Computed values

With PBE0-D3(BJ), we obtain for gaseous Zr(OMe)4(PH3) a shortest Zr-O distance (centre to ligand) of 1.922 Å, a longest Zr-O distance (centre to ligand) of 1.946 Å, a Zr-P distance (centre to ligand) of 3.184 Å, an intrinsic atomic orbital charge on the central Zr of 1.56 e and a Bader charge on the central Zr of 2.64 e.
With PBE0-D3(BJ), we obtain for gaseous [Zr(OEt)4]2 a shortest Zr-O distance (centre to ligand) of 1.925 Å, a longest Zr-O distance (centre to ligand) of 2.215 Å, an intrinsic atomic orbital charge on the central Zr of 1.60 e, a Bader charge on the central Zr of 2.68 e and a distance between the two central atoms of 3.547 Å.
With PBE0-D3(BJ), we obtain for gaseous [Zr(OMe)4]2 a shortest Zr-O distance (centre to ligand) of 1.927 Å, a longest Zr-O distance (centre to ligand) of 2.223 Å, an intrinsic atomic orbital charge on the central Zr of 1.62 e, a Bader charge on the central Zr of 2.68 e and a distance between the two central atoms of 3.575 Å.
With r2SCAN, we obtain for ZrO2 [P42/nmc] (tetragonal structure, in shear on (011) along [100], other stresses relaxed) a shortest Zr-O distance (among the unstrained crystal's neighbours, at the highest stress) of 2.06 Å and a longest Zr-O distance (among the unstrained crystal's neighbours, at the highest stress) of 2.55 Å.
Calculations on gaseous Zr(OMe)4(thf) (thf: tetrahydrofuran) with PBE0-D3(BJ) yield a shortest Zr-O distance (centre to ligand) of 1.925 Å, a longest Zr-O distance (centre to ligand) of 2.436 Å, an intrinsic atomic orbital charge on the central Zr of 1.61 e and a Bader charge on the central Zr of 2.66 e.
Calculations on gaseous Zr(OMe)4(SMe2) with PBE0-D3(BJ) yield a shortest Zr-O distance (centre to ligand) of 1.927 Å, a longest Zr-O distance (centre to ligand) of 1.975 Å, a Zr-S distance (centre to ligand) of 2.930 Å, an intrinsic atomic orbital charge on the central Zr of 1.56 e and a Bader charge on the central Zr of 2.63 e.
With PBE0-D3(BJ), we obtain for gaseous Zr(OMe)3(OSiMe3) a shortest Zr-O distance (centre to ligand) of 1.923 Å, a longest Zr-O distance (centre to ligand) of 1.947 Å, an intrinsic atomic orbital charge on the central Zr of 1.63 e and a Bader charge on the central Zr of 2.65 e.
Calculations on gaseous Zr(OMe)4(OH2)⁻ (doublet, in loosely held pieces, anion of: aquatetramethoxozirconium) with ωB97X-D3(BJ) (remark: the ion is at best metastable) yield a shortest Zr-O distance of 2.021 Å.
Calculations on gaseous Zr(OH)3⁻ (singlet, anion of: trihydroxozirconium) with ωB97X-D3(BJ) yield a shortest Zr-O distance (center to ligand) of 1.989 Å, a longest Zr-O distance (center to ligand) of 1.996 Å, a smallest O-Zr-O angle of 117 degrees and a largest O-Zr-O angle of 120 degrees.